Relaxed structures from a DFT study of randomly placed Cl atoms on Mo sites in Mo (Im-3m); 3.0 per 100 lattice sites

They can include metastable forms, forms that only their symmetry keeps from distorting, and reference structures, such as a clean host or a free molecule. Many lattices were held, and may come from another functional. Learned potentials proposed many of the starting structures, and made any amorphous part.

A periodic cell (6 Cl and 194 Mo atoms), relaxed in PBEsol with the lattice free:
200
Lattice="-3.1212 -6.2377 -12.4845 3.1221 -12.4792 6.244 -14.053 -1.5603 4.6841" pbc="T T T"
Mo -4.664 -7.804 -10.926
Mo -6.241 -9.353 -9.36
Mo -6.233 -6.224 -9.357
Mo -3.115 -6.227 -9.367
Mo -3.13 -9.347 -9.346
Mo -1.569 -14.029 -7.803
Mo -7.785 -10.904 -7.784
Mo -4.684 -10.915 -7.803
Mo -1.545 -10.909 -7.804
Mo -14.047 -7.783 -7.786
Mo -10.903 -7.781 -7.758
Mo -7.793 -7.792 -7.804
Mo -4.691 -7.8 -7.797
Mo -1.564 -7.781 -7.793
Mo -4.686 -4.671 -7.802
Mo -6.239 -15.598 -6.253
Mo -9.387 -6.237 -6.258
Mo -0.003 -18.698 -6.238
Mo -3.121 -15.589 -6.24
Mo -12.503 -12.476 -6.235
Mo -9.387 -12.472 -6.244
Mo -6.234 -12.486 -6.238
Mo -3.105 -12.473 -6.247
Mo -15.615 -9.356 -6.232
Mo -12.476 -9.367 -6.204
Mo -9.375 -9.345 -6.24
Mo -6.233 -9.334 -6.243
Mo -3.109 -9.347 -6.24
Mo -12.493 -6.337 -6.243
Mo -6.248 -6.214 -6.246
Mo -3.124 -6.229 -6.24
Mo -7.792 -17.191 -4.684
Mo -1.56 -17.153 -4.679
Mo -4.683 -17.142 -4.678
Mo -7.792 -14.084 -4.712
Mo -14.043 -14.033 -4.678
Mo -10.925 -14.025 -4.7
Mo -4.684 -14.022 -4.689
Mo -1.562 -14.031 -4.681
Mo -14.051 -10.907 -4.667
Mo -10.964 -10.917 -4.68
Mo -4.632 -10.904 -4.714
Mo -1.556 -10.904 -4.681
Mo -14.056 -7.795 -4.668
Mo -10.905 -7.8 -4.656
Mo -4.679 -7.788 -4.685
Mo -1.558 -7.784 -4.672
Mo -7.796 -7.741 -4.707
Mo -7.801 -4.668 -4.691
Mo -4.682 -4.674 -4.679
Mo -1.559 -4.669 -4.684
Cl -7.829 -10.914 -4.322
Mo -9.368 -15.565 -3.172
Mo -6.259 -9.361 -3.151
Mo -9.349 -18.66 -3.127
Mo -6.226 -18.705 -3.123
Mo -12.482 -15.59 -3.123
Mo -6.245 -15.584 -3.128
Mo -3.124 -15.583 -3.127
Mo 0.003 -15.59 -3.119
Mo -12.467 -12.489 -3.098
Mo -9.351 -12.468 -3.124
Mo -6.273 -12.473 -3.137
Mo -3.129 -12.469 -3.12
Mo -0.015 -12.465 -3.122
Mo -12.485 -9.361 -3.116
Mo -9.351 -9.359 -3.125
Mo -0.003 -9.359 -3.13
Mo -3.121 -9.339 -3.111
Mo -15.617 -6.225 -3.124
Mo -12.493 -6.235 -3.123
Mo -9.374 -6.23 -3.133
Mo -6.245 -6.23 -3.112
Mo -3.125 -6.232 -3.124
Mo -6.246 -3.113 -3.122
Mo -3.142 -3.104 -3.123
Mo -10.903 -17.156 -1.564
Mo -4.697 -17.161 -1.582
Mo -14.041 -17.15 -1.562
Mo -7.815 -17.124 -1.556
Mo -10.926 -14.05 -1.572
Mo -14.055 -14.026 -1.563
Mo -7.779 -14.021 -1.564
Mo -4.671 -14.028 -1.57
Mo -1.565 -14.026 -1.559
Mo -14.044 -10.914 -1.555
Mo -10.921 -10.916 -1.553
Mo -4.704 -10.915 -1.618
Mo -1.555 -10.91 -1.559
Mo -14.049 -7.795 -1.558
Mo -10.915 -7.795 -1.553
Mo -4.683 -7.798 -1.567
Mo -1.566 -7.788 -1.555
Mo -14.058 -4.672 -1.58
Mo -10.928 -4.667 -1.577
Mo -7.809 -4.677 -1.579
Mo -4.69 -4.663 -1.556
Mo -1.614 -4.646 -1.561
Mo -1.573 -1.55 -1.56
Mo -7.79 -10.919 -1.456
Mo -7.787 -7.804 -1.545
Mo -9.374 -3.121 -0.087
Mo -12.491 -18.708 0.009
Cl -9.382 -15.94 -0.023
Mo -12.539 -15.568 0.008
Mo -6.208 -15.587 -0.014
Mo -3.112 -15.584 -0.003
Mo 0.005 -15.588 0.001
Mo -12.485 -12.475 0.003
Mo -9.374 -12.493 0.007
Mo -6.238 -12.492 -0.001
Mo -3.134 -12.45 0.004
Mo 0.005 -12.471 -0.012
Mo -12.489 -9.35 0.002
Mo -9.37 -9.361 0.001
Mo -3.134 -9.36 0.009
Mo -6.231 -9.324 -0.001
Mo -0.002 -9.344 -0.001
Mo -12.496 -6.209 -0.043
Mo -9.376 -6.247 -0.008
Mo -6.258 -6.197 0.008
Mo -3.12 -6.231 0.005
Mo 0.016 -6.213 -0.008
Mo -6.26 -3.067 -0.007
Mo -3.137 -3.108 0.007
Mo -0.017 -3.113 0.011
Mo -10.915 -17.145 1.54
Mo -4.694 -14.068 1.547
Cl -4.369 -10.891 1.546
Mo -14.074 -4.676 1.542
Mo -10.92 -4.708 1.521
Mo -7.819 -17.138 1.553
Mo -10.942 -14.036 1.566
Mo -7.792 -14.031 1.563
Mo -1.556 -14.029 1.556
Mo 1.569 -14.041 1.571
Mo -10.914 -10.918 1.557
Mo -7.804 -10.917 1.576
Mo -1.467 -10.903 1.569
Mo -14.043 -7.777 1.577
Mo -10.939 -7.785 1.561
Mo -7.792 -7.822 1.56
Mo -1.562 -7.783 1.565
Mo -4.7 -7.735 1.556
Mo -7.812 -4.768 1.566
Mo -4.673 -4.664 1.575
Mo -1.555 -4.669 1.557
Cl -7.868 -2.239 1.646
Mo -4.635 -1.512 1.551
Mo -12.494 -15.592 3.128
Mo -6.26 -15.602 3.109
Mo -12.479 -12.49 3.109
Mo -9.369 -12.476 3.121
Mo -6.261 -12.486 3.098
Mo -3.139 -12.455 3.093
Mo 0.002 -12.475 3.129
Mo -12.496 -9.46 3.123
Mo -9.373 -9.355 3.115
Mo -6.233 -9.351 3.135
Mo -3.133 -9.362 3.109
Mo 0.014 -9.342 3.122
Cl -12.475 -6.618 3.126
Mo -9.283 -6.262 3.126
Mo -6.236 -6.222 3.131
Mo -3.115 -6.23 3.121
Mo -0.008 -6.232 3.12
Mo -12.603 -3.108 3.116
Mo -6.209 -3.116 3.145
Mo -9.37 -15.559 3.161
Cl -10.006 -3.167 3.157
Mo -4.674 -13.983 4.633
Mo -10.925 -14.026 4.694
Mo -7.79 -14.012 4.671
Mo -1.569 -14.021 4.68
Mo -10.918 -10.915 4.685
Mo -7.792 -10.917 4.694
Mo -4.704 -10.909 4.731
Mo -1.573 -10.916 4.694
Mo 1.556 -10.906 4.682
Mo -10.925 -7.777 4.679
Mo -7.774 -7.815 4.686
Mo -4.682 -7.783 4.676
Mo -1.574 -7.787 4.687
Mo -10.907 -4.702 4.725
Mo -7.787 -4.687 4.717
Mo -9.382 -15.601 6.235
Mo -12.484 -12.479 6.24
Mo -9.372 -12.467 6.246
Mo -6.255 -12.481 6.234
Mo -3.106 -12.468 6.231
Mo 0.015 -12.465 6.239
Mo -12.487 -9.351 6.246
Mo -9.365 -9.361 6.242
Mo -6.252 -9.358 6.252
Mo -12.502 -6.215 6.298
Mo -10.944 -14.024 7.798
Mo -7.839 -13.993 7.771
Mo -10.922 -10.907 7.807
Mo -7.802 -10.916 7.806
Mo -9.386 -12.47 9.37

A periodic cell (6 Cl and 194 Mo atoms), relaxed in PBEsol with the lattice free:
200
Lattice="0.0107 -6.2456 -12.4884 -12.4779 -6.2369 3.1284 -6.2425 12.49 -6.2384" pbc="T T T"
Mo -7.792 4.677 -17.173
Mo -15.594 0.015 -15.598
Mo -12.465 0.024 -15.584
Mo -9.344 0.011 -15.602
Mo -6.197 -0.013 -15.587
Mo -3.112 -0.016 -15.59
Mo -12.472 3.123 -15.604
Mo -9.342 3.127 -15.602
Mo -6.226 3.072 -15.647
Cl -6.217 6.257 -15.275
Mo -17.119 -1.583 -14.057
Cl -4.667 -1.249 -14.113
Mo -7.777 4.696 -14.066
Mo -14.008 -1.574 -14.045
Mo -10.924 -1.56 -14.049
Mo -7.825 -1.577 -14.021
Mo -17.141 1.571 -14.042
Mo -14.012 1.572 -14.047
Mo -10.9 1.561 -14.042
Mo -7.786 1.56 -14.047
Mo -4.657 1.657 -14.044
Mo -10.911 4.679 -14.04
Mo -12.456 -6.228 -12.471
Mo -6.237 -6.243 -12.479
Mo -9.362 -3.155 -12.528
Mo -15.577 -3.11 -12.486
Mo -12.462 -3.125 -12.474
Mo -6.233 -3.131 -12.46
Mo -3.076 -3.143 -12.471
Mo -15.527 -0.005 -12.514
Mo -12.466 0 -12.47
Mo -9.346 0.007 -12.476
Mo -6.207 -0.022 -12.515
Mo -3.12 -0.011 -12.495
Mo -15.593 3.114 -12.477
Mo -12.461 3.128 -12.481
Mo -9.345 3.133 -12.495
Mo -6.232 3.131 -12.508
Mo -9.352 6.246 -12.487
Mo -6.236 9.358 -12.489
Mo -6.228 6.24 -12.383
Mo -7.733 1.552 -10.984
Mo -13.973 -7.828 -10.911
Mo -10.907 -7.811 -10.932
Mo -7.783 -7.801 -10.927
Mo -4.678 -7.815 -10.928
Mo -14.039 -4.689 -10.931
Mo -10.911 -4.686 -10.933
Mo -7.769 -4.675 -10.943
Mo -4.664 -4.682 -10.938
Mo -1.567 -4.664 -10.943
Mo -14.021 -1.563 -10.921
Mo -10.887 -1.579 -10.906
Mo -7.807 -1.576 -10.906
Mo -4.683 -1.574 -10.88
Mo -1.564 -1.552 -10.938
Mo -17.155 -1.537 -10.933
Mo -17.164 1.557 -10.938
Mo -14.027 1.562 -10.921
Mo -10.907 1.565 -10.933
Mo -4.669 1.554 -10.933
Mo -14.032 4.684 -10.922
Mo -10.909 4.689 -10.919
Mo -7.791 4.665 -10.928
Mo -4.675 4.661 -10.904
Mo -7.803 7.808 -10.92
Mo -12.448 -9.375 -9.356
Mo -9.353 -6.262 -9.359
Mo -12.463 -6.237 -9.361
Mo -6.229 -6.247 -9.364
Mo -3.157 -6.25 -9.401
Mo -15.582 -3.106 -9.354
Mo -12.515 -3.141 -9.359
Cl -9.332 -2.805 -9.412
Mo -15.582 0 -9.374
Mo -6.224 -0.019 -9.377
Mo -3.101 0 -9.367
Mo -9.287 0.123 -9.376
Mo -15.605 3.13 -9.365
Mo -12.475 3.137 -9.363
Mo -9.357 3.13 -9.417
Mo -6.225 3.121 -9.391
Mo -9.361 6.243 -9.364
Mo -6.234 9.364 -9.37
Mo -9.354 -9.375 -9.35
Mo -6.18 -3.167 -9.35
Mo -3.102 -3.13 -9.349
Mo -12.424 0.006 -9.347
Mo -12.458 6.234 -9.346
Mo -6.252 6.231 -9.341
Mo -14.052 1.551 -7.897
Mo -10.903 -7.792 -7.809
Mo -7.787 -7.811 -7.803
Mo -14.045 -4.689 -7.8
Mo -10.928 -4.68 -7.786
Mo -7.77 -4.694 -7.795
Mo -4.65 -4.694 -7.794
Mo -1.531 -4.697 -7.83
Mo -14.03 -1.559 -7.791
Mo -10.899 -1.586 -7.815
Mo -7.78 -1.634 -7.831
Mo -4.679 -1.563 -7.805
Mo -1.559 -1.568 -7.8
Mo -4.707 1.543 -7.817
Mo -17.145 1.565 -7.789
Mo -11.017 1.579 -7.771
Mo -17.162 4.683 -7.795
Mo -14.052 4.687 -7.796
Mo -10.922 4.687 -7.779
Mo -7.772 4.732 -7.805
Mo -4.666 4.673 -7.809
Mo -10.926 7.814 -7.808
Mo -7.791 7.826 -7.81
Mo -4.736 7.802 -7.777
Cl -8.437 1.636 -7.726
Mo -12.469 -9.297 -6.268
Mo -12.462 -6.226 -6.255
Mo -9.349 -0.096 -6.263
Mo -6.197 3.108 -6.276
Mo -3.12 3.099 -6.255
Mo -9.36 6.322 -6.267
Mo -9.353 -6.247 -6.244
Mo -6.246 -6.237 -6.246
Mo -9.358 -3.162 -6.19
Mo -15.59 -3.122 -6.242
Mo -12.463 -3.116 -6.244
Mo -6.227 -3.142 -6.241
Mo -3.111 -3.119 -6.244
Mo -15.585 0.007 -6.223
Mo -12.487 0.01 -6.213
Mo -6.234 -0.024 -6.234
Mo -3.118 -0.003 -6.247
Mo -15.582 3.112 -6.215
Mo -12.567 3.101 -6.237
Mo -15.602 6.244 -6.241
Mo -12.476 6.245 -6.236
Mo -6.257 6.249 -6.231
Mo -9.347 9.386 -6.228
Mo -6.249 9.374 -6.237
Cl -9.392 3.283 -5.798
Cl -14.056 1.544 -4.969
Mo -4.69 4.65 -4.77
Mo -10.909 -7.802 -4.677
Mo -14.044 -4.681 -4.677
Mo -10.919 -4.684 -4.664
Mo -7.792 -4.687 -4.667
Mo -4.669 -4.681 -4.679
Mo -14.025 -1.61 -4.654
Mo -7.79 -1.561 -4.687
Mo -1.559 -1.556 -4.685
Mo -10.917 -1.549 -4.677
Mo -4.695 -1.549 -4.699
Mo -10.825 1.583 -4.674
Mo -4.674 1.566 -4.683
Mo -1.571 1.568 -4.673
Mo -17.149 4.683 -4.68
Mo -10.934 4.682 -4.681
Mo -7.794 4.693 -4.665
Mo -14.043 7.812 -4.676
Mo -10.92 7.808 -4.673
Mo -7.801 7.797 -4.68
Mo -4.667 7.774 -4.69
Mo -7.758 1.565 -4.611
Mo -14.034 4.747 -4.642
Mo -12.474 -6.246 -3.128
Mo -9.345 -6.248 -3.116
Mo -12.478 -3.132 -3.11
Mo -9.356 -3.12 -3.113
Mo -6.235 -3.123 -3.12
Mo -3.11 -3.121 -3.12
Mo -15.601 0 -3.117
Mo -12.47 -0.007 -3.113
Mo -9.345 -0.007 -3.113
Mo -6.238 0.003 -3.112
Mo -3.125 0 -3.128
Mo -15.618 3.148 -3.097
Mo -12.476 3.134 -3.113
Mo -6.232 3.128 -3.102
Mo -3.109 3.122 -3.129
Mo -9.345 3.122 -3.016
Mo -10.924 -4.679 -1.556
Mo -7.795 -4.682 -1.557
Mo -14.058 -1.557 -1.554
Mo -7.806 -1.565 -1.561
Mo -4.666 -1.559 -1.566
Mo -1.55 -1.558 -1.567
Mo -10.929 -1.548 -1.574
Mo -10.938 1.546 -1.569
Mo -7.775 1.549 -1.553
Mo -4.673 1.556 -1.554
Mo -1.56 1.561 -1.571
Mo -14.033 1.565 -1.548
Mo -12.476 -6.239 0.009
Mo -12.467 -3.112 -0.002
Mo -9.353 -3.127 0.014
Mo -6.23 -3.117 0
Mo -9.359 0.002 0.004
Mo -3.12 -0.006 -0.002
Mo -0.002 -0.004 -0.01
Mo -10.918 -4.681 1.56

A periodic cell (6 Cl and 194 Mo atoms), relaxed in PBEsol with the lattice free:
200
Lattice="0.0143 -6.2447 -12.4901 -12.4756 -6.2296 3.1292 -6.2473 12.4885 -6.2376" pbc="T T T"
Mo -7.797 4.675 -17.175
Mo -6.232 3.073 -15.651
Mo -15.602 0.021 -15.596
Mo -12.478 0.018 -15.579
Mo -9.347 0.011 -15.603
Mo -3.12 -0.021 -15.587
Mo -12.476 3.124 -15.602
Mo -9.345 3.126 -15.602
Cl -6.222 6.254 -15.271
Mo -17.124 -1.577 -14.055
Cl -4.681 -1.246 -14.09
Mo -4.658 1.657 -14.052
Mo -7.781 4.698 -14.067
Mo -14.014 -1.569 -14.047
Mo -7.822 -1.579 -14.032
Mo -10.915 -1.548 -14.038
Mo -17.145 1.576 -14.039
Mo -14.014 1.574 -14.043
Mo -10.901 1.565 -14.042
Mo -7.787 1.562 -14.05
Mo -10.911 4.68 -14.034
Mo -9.359 -3.152 -12.528
Mo -15.584 -3.097 -12.476
Mo -12.458 -3.118 -12.481
Mo -6.231 -3.129 -12.465
Mo -3.077 -3.141 -12.474
Mo -15.529 0.003 -12.511
Mo -12.466 0.002 -12.466
Mo -9.346 0.005 -12.479
Mo -6.211 -0.024 -12.52
Mo -3.123 -0.016 -12.499
Mo -15.595 3.121 -12.478
Mo -12.464 3.13 -12.477
Mo -9.348 3.132 -12.496
Mo -6.236 3.129 -12.509
Mo -9.355 6.244 -12.487
Mo -6.23 6.242 -12.379
Mo -7.734 1.552 -10.984
Mo -13.972 -7.823 -10.919
Mo -10.906 -7.806 -10.928
Mo -7.781 -7.798 -10.931
Mo -4.678 -7.811 -10.928
Mo -14.037 -4.686 -10.926
Mo -10.909 -4.683 -10.938
Mo -7.765 -4.675 -10.948
Mo -4.663 -4.68 -10.941
Mo -1.567 -4.664 -10.944
Mo -14.018 -1.56 -10.922
Mo -10.887 -1.575 -10.899
Mo -7.809 -1.578 -10.91
Mo -4.682 -1.576 -10.88
Mo -1.561 -1.553 -10.943
Mo -17.156 -1.53 -10.926
Mo -17.163 1.564 -10.938
Mo -14.026 1.564 -10.915
Mo -10.906 1.562 -10.934
Mo -4.668 1.555 -10.937
Mo -14.029 4.684 -10.92
Mo -10.908 4.687 -10.9
Mo -7.787 4.666 -10.929
Mo -4.665 4.671 -10.895
Mo -7.806 7.811 -10.922
Mo -12.446 -9.367 -9.357
Mo -9.353 -9.369 -9.35
Mo -9.351 -6.256 -9.362
Mo -12.461 -6.228 -9.368
Mo -6.227 -6.244 -9.369
Mo -3.155 -6.249 -9.402
Mo -6.18 -3.167 -9.354
Mo -15.58 -3.101 -9.351
Mo -12.514 -3.134 -9.359
Mo -3.099 -3.132 -9.352
Cl -9.343 -2.793 -9.4
Mo -15.578 0.008 -9.377
Mo -6.222 -0.022 -9.383
Mo -3.097 -0.006 -9.37
Mo -9.285 0.126 -9.374
Mo -18.711 3.13 -9.358
Mo -15.601 3.132 -9.373
Mo -9.346 3.116 -9.434
Mo -6.224 3.121 -9.392
Mo -3.114 3.098 -9.375
Mo -12.469 6.243 -9.352
Mo -9.365 6.244 -9.362
Mo -6.249 9.363 -9.369
Mo -12.428 0.015 -9.334
Mo -12.478 3.136 -9.348
Mo -6.258 6.237 -9.343
Mo -10.899 -7.785 -7.806
Mo -7.783 -7.808 -7.803
Mo -14.039 -4.683 -7.799
Mo -10.923 -4.674 -7.787
Mo -7.769 -4.69 -7.795
Mo -4.648 -4.694 -7.796
Mo -1.529 -4.697 -7.831
Mo -10.892 -1.578 -7.812
Mo -7.776 -1.634 -7.833
Mo -4.674 -1.567 -7.808
Mo -1.555 -1.571 -7.804
Mo -14.025 -1.548 -7.791
Mo -4.703 1.538 -7.819
Mo -17.145 1.574 -7.791
Mo -14.079 1.558 -7.85
Mo -11.017 1.579 -7.777
Mo -17.151 4.683 -7.786
Mo -14.042 4.69 -7.795
Mo -7.777 4.74 -7.813
Mo -4.677 4.674 -7.812
Mo -10.929 7.805 -7.807
Mo -7.789 7.829 -7.81
Mo -4.692 7.806 -7.81
Cl -8.386 1.641 -7.708
Mo -10.906 4.657 -7.747
Mo -12.465 -9.291 -6.269
Mo -12.455 -6.22 -6.259
Mo -6.243 -6.236 -6.25
Mo -9.331 -0.074 -6.26
Mo -6.211 3.096 -6.272
Mo -3.124 3.101 -6.259
Mo -9.348 6.345 -6.254
Mo -9.348 -6.24 -6.244
Mo -9.354 -3.157 -6.193
Mo -12.461 -3.106 -6.244
Mo -6.223 -3.142 -6.244
Mo -3.108 -3.12 -6.247
Mo -15.598 -0.006 -6.247
Mo -12.491 0.022 -6.211
Mo -6.227 -0.033 -6.239
Mo -3.115 -0.005 -6.249
Mo -15.611 3.147 -6.248
Mo -12.599 3.086 -6.22
Mo -15.608 6.268 -6.241
Mo -12.484 6.251 -6.233
Mo -6.246 6.251 -6.239
Mo -9.353 9.388 -6.228
Mo -6.248 9.369 -6.243
Cl -9.517 3.439 -6.002
Mo -4.7 4.65 -4.773
Mo -10.903 -7.795 -4.675
Mo -14.038 -4.678 -4.674
Mo -10.915 -4.676 -4.665
Mo -7.787 -4.687 -4.667
Mo -4.667 -4.683 -4.682
Mo -14.056 -1.609 -4.686
Mo -7.789 -1.564 -4.688
Mo -1.554 -1.553 -4.687
Mo -10.918 -1.54 -4.68
Mo -4.69 -1.55 -4.7
Mo -10.741 1.623 -4.721
Mo -4.666 1.567 -4.688
Mo -1.571 1.571 -4.672
Mo -17.158 4.689 -4.679
Mo -14.07 4.749 -4.666
Mo -10.953 4.694 -4.653
Mo -7.826 4.665 -4.683
Mo -14.049 7.816 -4.668
Mo -10.927 7.809 -4.669
Mo -7.803 7.797 -4.678
Mo -4.678 7.771 -4.697
Cl -13.713 1.521 -4.624
Mo -7.741 1.554 -4.606
Mo -12.472 -6.23 -3.131
Mo -9.345 -6.244 -3.117
Mo -12.479 -3.104 -3.111
Mo -9.354 -3.117 -3.114
Mo -6.233 -3.118 -3.122
Mo -3.113 -3.121 -3.122
Mo -15.583 0.01 -3.114
Mo -12.483 0.031 -3.138
Mo -9.357 -0.006 -3.116
Mo -6.244 0.01 -3.119
Mo -3.127 0 -3.129
Mo -12.506 3.112 -3.131
Mo -6.246 3.129 -3.114
Mo -3.113 3.121 -3.13
Mo -15.617 3.154 -3.088
Mo -6.225 6.226 -3.111
Mo -9.347 3.113 -3.029
Mo -10.925 -4.68 -1.557
Mo -7.794 -4.677 -1.557
Mo -14.062 -1.551 -1.56
Mo -10.915 -1.557 -1.562
Mo -7.802 -1.563 -1.564
Mo -4.665 -1.561 -1.566
Mo -1.554 -1.556 -1.568
Mo -10.938 1.55 -1.572
Mo -7.778 1.551 -1.553
Mo -4.673 1.557 -1.561
Mo -1.564 1.563 -1.571
Mo -14.069 1.57 -1.497
Mo -12.477 -6.231 0.009
Mo -12.466 -3.106 -0.002
Mo -9.355 -3.116 0.012
Mo -6.231 -3.113 -0.001
Mo -12.465 0.017 0.004
Mo -9.358 0.004 0.004
Mo -6.249 0.005 0.005
Mo -3.123 -0.004 -0.002
Mo -0.007 -0.005 -0.008
Mo -10.919 -4.673 1.562

A periodic cell (6 Cl and 194 Mo atoms), relaxed in PBEsol with the lattice free:
200
Lattice="-0.0056 12.4873 6.2481 0.0002 6.2343 -12.4772 -15.5989 0.0055 0.003" pbc="T T T"
Mo -6.23 6.234 -12.472
Mo -14.042 7.804 -10.923
Mo -10.918 7.798 -10.92
Mo -7.799 7.794 -10.92
Mo -4.684 7.8 -10.927
Mo -1.553 7.787 -10.911
Mo -15.597 6.244 -9.356
Mo -9.358 6.239 -9.355
Mo -15.59 9.366 -9.352
Mo -12.481 9.359 -9.355
Mo -6.238 9.355 -9.358
Mo -12.465 6.234 -9.347
Mo -6.246 6.229 -9.342
Mo -3.132 6.284 -9.337
Mo -9.355 9.364 -9.346
Mo -3.121 9.364 -9.346
Mo -12.478 12.48 -9.35
Mo -14.039 4.684 -7.79
Mo -10.931 4.683 -7.806
Mo -7.814 4.66 -7.79
Mo -4.674 4.698 -7.792
Mo -1.55 4.685 -7.816
Mo -14.032 7.807 -7.793
Mo -10.917 7.802 -7.8
Mo -7.796 7.8 -7.793
Mo -4.685 7.814 -7.79
Mo -1.554 7.807 -7.795
Mo -14.04 10.934 -7.797
Mo -10.92 10.918 -7.789
Mo -7.795 10.925 -7.8
Mo -4.676 10.92 -7.81
Mo -1.561 10.923 -7.799
Mo -10.914 14.038 -7.788
Mo -7.804 14.05 -7.776
Mo -4.689 14.038 -7.801
Mo -14.032 14.055 -7.804
Mo -1.547 14.033 -7.7
Mo -3.141 15.599 -6.304
Mo -6.163 3.142 -6.235
Mo -12.52 3.16 -6.241
Mo -12.49 6.243 -6.234
Mo -6.232 6.22 -6.248
Mo -3.119 6.239 -6.237
Mo -0.025 6.215 -6.243
Mo -9.353 6.255 -6.231
Mo -0.003 9.346 -6.239
Mo -12.472 9.366 -6.233
Mo -9.344 9.371 -6.221
Mo -6.236 9.352 -6.231
Mo -3.129 9.372 -6.225
Mo -15.589 12.475 -6.224
Mo -12.482 12.487 -6.235
Mo -9.35 12.481 -6.228
Mo -6.224 12.462 -6.246
Mo -3.132 12.473 -6.222
Mo -15.597 15.62 -6.226
Mo -12.487 15.6 -6.224
Mo -9.353 15.593 -6.226
Mo -6.238 15.601 -6.226
Mo -14.057 4.69 -4.667
Mo -10.94 4.698 -4.657
Mo -7.795 4.688 -4.677
Mo -4.648 4.67 -4.654
Mo -1.565 4.689 -4.691
Mo -14.038 7.802 -4.666
Mo -10.919 7.81 -4.678
Mo -7.798 7.8 -4.666
Mo -4.682 7.784 -4.687
Mo -1.559 7.815 -4.677
Mo -14.042 10.925 -4.669
Mo -10.934 10.918 -4.676
Mo -7.81 10.911 -4.688
Mo -4.674 10.902 -4.691
Mo -1.544 10.919 -4.684
Mo -14.038 14.041 -4.673
Mo -10.929 14.045 -4.673
Mo -4.659 14.07 -4.661
Mo -1.563 14.051 -4.663
Mo -1.575 17.145 -4.658
Mo -14.044 17.171 -4.674
Mo -10.927 17.172 -4.678
Mo -7.802 17.171 -4.686
Mo -4.67 17.174 -4.668
Mo -7.769 14.012 -4.63
Cl -3.074 15.556 -3.438
Mo -9.37 15.627 -3.178
Mo -12.491 3.119 -3.12
Mo -9.367 3.148 -3.074
Mo -6.34 3.115 -3.135
Cl -3.438 3.132 -3.107
Mo -0.001 3.114 -3.121
Mo -15.599 6.237 -3.131
Mo -12.469 6.237 -3.122
Mo -9.363 6.241 -3.117
Mo -6.243 6.227 -3.137
Mo -3.096 6.283 -3.119
Mo -6.228 9.336 -3.125
Mo -15.589 9.365 -3.116
Mo -12.485 9.359 -3.117
Mo -9.349 9.366 -3.119
Mo -3.124 9.358 -3.12
Mo -3.109 12.403 -3.101
Mo -12.487 12.488 -3.116
Mo -9.442 12.458 -3.123
Mo -0.01 12.482 -3.101
Mo -15.546 15.613 -3.09
Mo -12.478 15.61 -3.108
Mo -6.275 15.698 -3.099
Cl -6.439 12.741 -2.927
Mo -14.034 1.57 -1.567
Mo -10.924 1.566 -1.565
Mo -7.802 1.56 -1.563
Mo -4.672 1.58 -1.581
Mo -1.556 1.554 -1.555
Mo -4.657 4.681 -1.559
Mo -10.912 7.808 -1.559
Mo -4.679 7.791 -1.552
Mo -1.546 7.813 -1.556
Mo -10.946 10.901 -1.557
Mo -1.554 10.907 -1.554
Mo -7.776 10.97 -1.577
Mo -4.754 13.983 -1.562
Mo -1.567 14.047 -1.577
Mo -14.051 4.698 -1.547
Mo -10.929 4.69 -1.544
Mo -7.795 4.699 -1.543
Mo -1.564 4.698 -1.548
Mo -14.034 7.817 -1.537
Mo -7.808 7.825 -1.549
Mo -14.048 10.918 -1.541
Mo -4.659 10.885 -1.524
Mo -14.019 14.027 -1.539
Mo -7.851 14.031 -1.507
Mo -10.895 14.062 -1.528
Cl -9.294 15.296 -0.066
Mo -3.096 15.605 -0.05
Mo -12.498 0.012 0.006
Mo -9.342 0.009 0
Mo -0.014 0.006 -0.015
Mo -15.596 3.108 -0.006
Mo -12.481 3.128 0.006
Mo -9.359 3.125 0.007
Mo -6.23 3.118 -0.002
Mo -3.095 3.112 0.043
Mo -15.594 6.225 -0.012
Mo -12.477 6.232 -0.008
Mo -9.351 6.238 0.003
Mo -6.247 6.24 -0.009
Mo -3.125 6.235 -0.003
Mo -12.473 9.358 -0.004
Mo -9.334 9.353 -0.01
Mo -6.239 9.373 -0.009
Mo -3.138 9.377 -0.004
Mo -0.006 9.376 -0.004
Mo -9.384 12.35 0.044
Mo -12.509 12.501 0.011
Mo -3.132 12.504 -0.006
Mo -0.032 12.521 -0.002
Mo -0.013 15.602 0.008
Mo -6.214 12.481 0.071
Mo -1.551 4.638 1.546
Mo -13.985 7.819 1.541
Mo -10.917 7.769 1.546
Mo -4.731 7.805 1.538
Mo -14.084 10.926 1.542
Mo -1.557 10.971 1.533
Mo -10.907 14.15 1.525
Mo -7.837 14.052 1.531
Mo -14.045 4.692 1.559
Mo -10.916 4.684 1.568
Mo -7.794 4.681 1.563
Mo -4.677 4.693 1.558
Mo -7.797 7.812 1.571
Mo -7.753 10.905 1.565
Mo -4.676 10.922 1.58
Mo -1.57 14.049 1.551
Mo -14.032 14.05 1.571
Mo -4.663 14.063 1.582
Cl -1.586 7.806 1.892
Cl -10.9 11.013 1.877
Mo -6.238 6.241 3.124
Mo -9.353 6.253 3.128
Mo -3.106 6.257 3.105
Mo -0.006 6.261 3.1
Mo -12.477 9.379 3.125
Mo -9.369 9.383 3.114
Mo -6.242 9.365 3.134
Mo -3.109 9.356 3.105
Mo -0.013 9.354 3.108
Mo -3.1 12.44 3.123
Mo -15.593 12.497 3.126
Mo -12.462 12.479 3.103
Mo -9.378 12.489 3.117
Mo -6.242 12.493 3.135
Mo -14.043 10.933 4.674
Mo -7.795 10.927 4.689
Mo -4.689 10.937 4.686
Mo -1.551 10.923 4.68
Mo -10.927 10.923 4.774
Mo -3.122 12.485 6.243
